DFT results

With r²SCAN+SOC, we obtain for Hf substituting for Ti in epsilon-Ti2N (P42/mnm) (25% Hf) a density of states within about 0.4 eV of the Fermi level of 0.461 states/eV per atom. Calculations on Na substituting for Pt (site 1 of 2) in D024 TiPt3 (P63/mmc) (8.33% Na) with r²SCAN+D3(BJ)-ATM (remark: doubtful: the average over energy may be far from the value at the Fermi level itself, and can even change the other way) yield a density of states within about 0.4 eV of the Fermi level of 0.482 states/eV per atom. With r2SCAN, we obtain for Ta substituting for Sc in Sc2AgZn (P4/mmm) (1 in 16) a density of states within about 0.4 eV of the Fermi level of 0.786 states/eV per atom. Calculations on Zn substituting for Cu in ErAuCu4 (F-43m) (25% Zn) with PBEsol+D3(BJ)+U+SOC (remark: doubtful: the cells may be in different spin or electronic states, so their differences needn't come from the stated change) yield a density of states within about 0.4 eV of the Fermi level of 0.395 states/eV per atom, a net spin moment of the cell of 2.886 μB, a largest spin moment on one atom of 2.845 μB and a largest orbital moment on one atom, in size of 3.320 μB. With r2SCAN, we obtain for a neutral zirconium vacancy (V(Zr)) in Hf₃ZrN (Pm3̄m) (35-atom host supercell) a density of states within about 0.4 eV of the Fermi level of 0.773 states/eV per atom. With PBEsol, we obtain for a substitutional nitrogen impurity at the oxygen site (N(O)) (next to 2 Bi and 2 In) in In₂BiO₅ (C2/c) (1/20 substitution) (remark: doubtful: the average over energy may be far from the value at the Fermi level itself, and can even change the other way) a density of states within about 0.4 eV of the Fermi level of 0.170 states/eV per atom. With OFR2, we obtain for Mo₂As₂P (Imm2) a density of states within about 0.4 eV of the Fermi level of 0.267 states/eV per atom. With r²SCAN+D3(BJ)-ATM+SOC, we obtain for neutral interstitial hydrogen (Hᵢ) in YRu₂Zn₂C (P4/mmm) (24-atom host supercell) a density of states within about 0.4 eV of the Fermi level of 0.406 states/eV per atom. With BEEF-vdW, we obtain for Zr₄Ta₂Si₄C (C2/m) a density of states within about 0.4 eV of the Fermi level of 0.461 states/eV per atom and an energy of mixing from Zr4Ta2C5 and Zr4Ta2Si5 in the C2/m structure of 43.71 meV/atom. Calculations on W2TiMoTe8 (P1) with rVV10 yield a density of states within about 0.4 eV of the Fermi level of 0.506 states/eV per atom. Calculations on a neutral copper vacancy (V(Cu)) (14-fold site) in MgCu₅Ga₂ (P4/mmm) (32-atom host supercell) with r²SCAN+D3(BJ) yield a density of states within about 0.4 eV of the Fermi level of 0.268 states/eV per atom. Calculations on Sc₃Zn₄Sn₂ (P6̄2m) with rMS-RPBEl yield a density of states within about 0.4 eV of the Fermi level of 0.451 states/eV per atom. With HSE06, we obtain for a neutral S-on-Rh antisite in FeRhS4 (P21/c) (24-atom cell) a density of states within about 0.4 eV of the Fermi level of 0.450 states/eV per atom. With r2SCAN, we obtain for a substitutional silicon impurity at the niobium site (Si(Nb)) (next to 5 Au and 9 Nb) in Nb₃Au₂ (I4/mmm) (6.67% Si substitution) a density of states within about 0.4 eV of the Fermi level of 0.621 states/eV per atom. With LDA, we obtain for a substitutional tin impurity at the aluminum site (Sn(Al)) (site 1 of 6) in RhCu₃Al₆ (P3m1) (1/18 substitution) a density of states within about 0.4 eV of the Fermi level of 0.224 states/eV per atom. Calculations on KLiTiCrSe4 (P2/m) with r2SCAN (remark: doubtful: the run may have ended in a false, metastable or unconverged electronic or spin state) yield a density of states within about 0.4 eV of the Fermi level of 0.319 states/eV per atom and a spin polarisation near the Fermi level of 99.19 %. With PBEsol, we obtain for Be4HfZr (C2/m) a density of states within about 0.4 eV of the Fermi level of 0.633 states/eV per atom and an energy of mixing from Be2Hf and Be2Zr in the P6/mmm structure of 0.354 meV/atom. Calculations on Ta₄WTe₁₀ (Cm) with SG4 yield a density of states within about 0.4 eV of the Fermi level of 0.612 states/eV per atom. With r2SCAN, we obtain for Zr substituting for Sc in ScAu2AgGa2 (P-3m1) (1 in 6) a density of states within about 0.4 eV of the Fermi level of 0.436 states/eV per atom. With HSE06, we obtain for a substitutional lutetium impurity at the lanthanum site (Lu(La)) in LaCo₂ (P6/mmm) (1/8 substitution) a density of states within about 0.4 eV of the Fermi level of 0.451 states/eV per atom, a spin polarisation near the Fermi level of -26.63 %, a net spin moment of the cell of 19.55 μB and a largest spin moment on one atom of 1.835 μB. With LDA, we obtain for a neutral Si vacancy (next to 4 Ge, 1 Mo, 1 Si and 4 W) in WMoGeSi3 (P4/mmm) (48-atom cell) a density of states within about 0.4 eV of the Fermi level of 0.273 states/eV per atom. Calculations on a neutral iridium vacancy (V(Ir)) (site 2 of 2) in BaIr (P6₃/mmc) (32-atom host supercell) with HSE06 yield a density of states within about 0.4 eV of the Fermi level of 0.914 states/eV per atom. With HISS+SOC, we obtain for a substitutional silicon impurity at the oxygen site (Si(O)) (next to 1 Al and 2 W) in WAlO₄ (Cmmm) (6.25% Si substitution) (remark: doubtful: the average over energy may be far from the value at the Fermi level itself, and can even change the other way) a density of states within about 0.4 eV of the Fermi level of 0.000 states/eV per atom. With PBEsol, we obtain for a substitutional ruthenium impurity at the cobalt site (Ru(Co)) (site 1 of 2) in Fe₅Co₃ (P4/mmm) (1/12 substitution) a density of states within about 0.4 eV of the Fermi level of 0.731 states/eV per atom, a spin polarisation near the Fermi level of -27.24 %, a net spin moment of the cell of 71.97 μB and a largest spin moment on one atom of 2.738 μB.